DFT results

crystal, symmetry, system, lab value, functional, remark, result
tetragonal Na₂HgSiSe₄, I4̄2m, -, -, HSE06, -, unit-cell parameter a 5.809 Å; lattice parameter c 13.41 Å; density ρ 4.333 g cm⁻³; average nearest-neighbour interatomic distance 2.473 Å
Zn2OSe, P3m1, at 1 GPa, -, r2SCAN, -, unit-cell parameter a 3.611 Å; lattice parameter c 5.920 Å; density ρ 5.606 g cm⁻³; average nearest-neighbour interatomic distance 2.092 Å; mean first-shell distance at the Zn site 2.087 Å
triclinic vanadium pentoxide (V₂O₅), P1̄, under 6 GPa pressure, -, r2SCAN, doubtful: two programs disagree under PBEsol, unit-cell parameter a 3.990 Å
monoclinic TiCrN₂, C2/m, -, -, r2SCAN, -, unit-cell parameter a 5.184 Å; cell parameter along the b axis 2.993 Å; lattice parameter c 5.037 Å; density ρ 5.786 g cm⁻³; average nearest-neighbour interatomic distance 2.086 Å; avg. distance from Cr to its 6 NNs 2.078 Å
RbTlCuAuI4, C2, -, -, HSE06, -, unit-cell parameter a 12.19 Å; cell parameter along the b axis 9.072 Å; lattice parameter c 8.465 Å; density ρ 5.147 g cm⁻³; average nearest-neighbour interatomic distance 2.789 Å; interaxial angle β in the conventional cell 133.1 °
orthorhombic Ag₂HgSiS₂Se₂, Fmm2, -, -, r2SCAN, -, unit-cell parameter a 8.007 Å; cell parameter along the b axis 8.200 Å; lattice parameter c 11.76 Å; density ρ 5.734 g cm⁻³; average nearest-neighbour interatomic distance 2.335 Å
orthorhombic CdPtSn₂O₆, Cmmm, under 3 GPa pressure, -, r2SCAN, -, unit-cell parameter a 7.458 Å; cell parameter along the b axis 10.30 Å; lattice parameter c 3.226 Å; density ρ 8.591 g cm⁻³; average nearest-neighbour interatomic distance 2.056 Å; minimum first-shell coordination distance d_min of Sn 2.063 Å
Mg3Sb2, P-3m1, -, "a = 4.573, c = 7.229 Å (trigonal A-type La2O3 structure, 298 K), density 3.99 g/cm³", r2SCAN, -, unit-cell parameter a 4.567 Å; lattice parameter c 7.244 Å; density ρ 4.016 g cm⁻³; average nearest-neighbour interatomic distance 2.879 Å; minimum first-shell coordination distance d_min of Sb 2.821 Å; largest Sb–ligand distance in the first coordination shell 3.113 Å
rhombohedral Zn₃Al₂Te₆, R3, -, -, r2SCAN, -, unit-cell parameter a 7.426 Å; lattice parameter c 21.01 Å; density ρ 5.043 g cm⁻³; average nearest-neighbour interatomic distance 2.617 Å
tetragonal BSi₂P, I4̄2d, -, -, r2SCAN, -, unit-cell parameter a 4.962 Å; lattice parameter c 9.856 Å; density ρ 2.681 g cm⁻³; average nearest-neighbour interatomic distance 2.083 Å
W2B, I4/mcm, -, "a = 5.56 Å (tI12), density 17.14 g/cm³ (γ, tetragonal)", r2SCAN, -, unit-cell parameter a 5.553 Å; lattice parameter c 4.772 Å; density ρ 17.08 g cm⁻³; average nearest-neighbour interatomic distance 2.382 Å; avg. distance from B to its 10 NNs 2.383 Å
rhombohedral Sn₂Ge₃S₂Se₃, R3m, under 0.5 GPa pressure, -, PBEsol, -, unit-cell parameter a 3.950 Å; lattice parameter c 49.46 Å; density ρ 5.638 g cm⁻³; average nearest-neighbour interatomic distance 2.725 Å